{"compound": "m-HfO2(-111) with surface hydroxyls present as bridging OH (2.3 nm⁻²) and terminal OH (2.3 nm⁻²)", "system": "reaction O-[C3H9Si]* + Ru(EtCp)2 → O-Ru(EtCp)* + [C3H9Si]EtCp (Ru(EtCp)2 = bis(ethylcyclopentadienyl)ruthenium) at a full inhibitor layer of (dimethylamino)trimethylsilane (bound by SiMe3(NMe2) + H* → SiC3H9* + C2H7N; 3.1 per nm²), less one molecule per cell,, 1.31 nm² cell, gas at 10 Pa", "method": "transition-state theory on r2SCAN+rVV10", "remark": "not checked against measurements; from a constrained structure, not a true saddle; the final products' energy is unknown; the reference layer relaxed to a lower form; with estimated vibrations", "log10(r_net / s⁻¹) per site at 150 °C, competing reactions neglected": -47.9, "log10(r_net / s⁻¹) per site at 250 °C, competing reactions neglected": -39.0, "log10(r_net / s⁻¹) per site at 350 °C, competing reactions neglected": -32.9}
{"compound": "clean (0001) facet of Ru", "system": "reaction HfCp(NMe2)3 → C11H22HfN3* + H* (by C-H scission; HfCp(NMe2)3 = (cyclopentadienyl)tris(dimethylamido)hafnium) at a full inhibitor layer of benzenethiol (bound by PhSH → C6H5S* + ½ H2; 1.9 per nm²), 1.57 nm² cell, gas at 10 Pa", "method": "transition-state theory on r2SCAN+rVV10", "remark": "not checked against measurements; assumes that the H is carried off; the inhibitors move aside, over an unknown barrier; with estimated vibrations", "log10(r_net / s⁻¹) per site at 150 °C, competing reactions neglected": -9.3, "log10(r_net / s⁻¹) per site at 250 °C, competing reactions neglected": -8.8, "log10(r_net / s⁻¹) per site at 350 °C, competing reactions neglected": -8.5}
{"compound": "bare Cu(110)", "system": "reaction Ru(tmm)(CO)3 → Ru(CO)3* + tmm* (Ru(tmm)(CO)3 = tricarbonyl(trimethylenemethane)ruthenium) at a full inhibitor layer of aniline (bound by aniline → C6H6N* + ½ H2; 3.7 per nm²), 1.08 nm² cell, gas at 10 Pa", "method": "transition-state theory on rev-vdW-DF2//r2SCAN+rVV10", "remark": "not checked against measurements; a surface atom is drawn up, over an unknown barrier; from a constrained structure, not a true saddle; the final products' energy is unknown; with estimated vibrations", "log10(r_net / s⁻¹) per site at 150 °C, competing reactions neglected": -47.2, "log10(r_net / s⁻¹) per site at 250 °C, competing reactions neglected": -38.4, "log10(r_net / s⁻¹) per site at 350 °C, competing reactions neglected": -32.4}
{"compound": "clean (110) facet of W", "system": "reaction HfCl4 → HfCl3* + Cl* at a full inhibitor layer of butylsilane (bound by SiH3(nBu) → SiC4H11* + ½ H2; 4.7 per nm²), less one molecule per cell,, 1.48 nm² cell, gas at 10 Pa", "method": "transition-state theory on optB88-vdW//r2SCAN+rVV10", "remark": "not checked against measurements; from a constrained structure, not a true saddle; other bonds change too; the reference layer relaxed to a lower form; the top may be a constrained point on the way into the layer; with estimated vibrations", "log10(r_net / s⁻¹) per site at 150 °C, competing reactions neglected": 0.2, "log10(r_net / s⁻¹) per site at 250 °C, competing reactions neglected": 0.0, "log10(r_net / s⁻¹) per site at 350 °C, competing reactions neglected": -0.1}
{"compound": "a-SiO2 with a surface OH coverage of 4.1 per nm²", "system": "reaction O-H* + Ru(tmm)(CO)3 → O-Ru(CO)3(tmm·H)* (Ru(tmm)(CO)3 = tricarbonyl(trimethylenemethane)ruthenium) at a full inhibitor layer of (dimethylamino)dimethyl(3,3,3-trifluoropropyl)silane (bound by SiMe2(C2H4CF3)(NMe2) + H* → SiC5H10F3* + C2H7N; 2.1 per nm²), 1.45 nm² cell, gas at 10 Pa", "method": "transition-state theory on optB88-vdW//r2SCAN+rVV10", "remark": "not checked against measurements; from a constrained structure, not a true saddle; one patch of a glass that a learned potential made; the product can fall back, so it assumes a further step that takes 1 s; the slab has a lower form; with estimated vibrations", "log10(r_net / s⁻¹) per site at 150 °C, competing reactions neglected": -13.5, "log10(r_net / s⁻¹) per site at 250 °C, competing reactions neglected": -13.7, "log10(r_net / s⁻¹) per site at 350 °C, competing reactions neglected": -13.8}
{"compound": "clean (100)-oriented TiN surface", "system": "reaction WOCl4 → WOCl3* + Cl* at a full inhibitor layer of butanethiol (bound by BuSH → C4H9S* + ½ H2; 5.6 per nm²), less one molecule per cell,, 1.78 nm² cell, gas at 10 Pa", "method": "transition-state theory on optB88-vdW//r2SCAN+rVV10", "remark": "not checked against measurements; a product has no bond to the surface, and might desorb; other bonds change too; the adsorbed precursor is ionized, so this holds only at about one per cell; the inhibitors move aside, over an unknown barrier; the product can fall back, so it assumes a further step that takes 1 s; the reference layer relaxed to a lower form; the top may be a constrained point on the way into the layer; with estimated vibrations", "log10(r_net / s⁻¹) per site at 250 °C, competing reactions neglected": -8.9, "log10(r_net / s⁻¹) per site at 400 °C, competing reactions neglected": -10.1, "log10(r_net / s⁻¹) per site at 550 °C, competing reactions neglected": -10.8}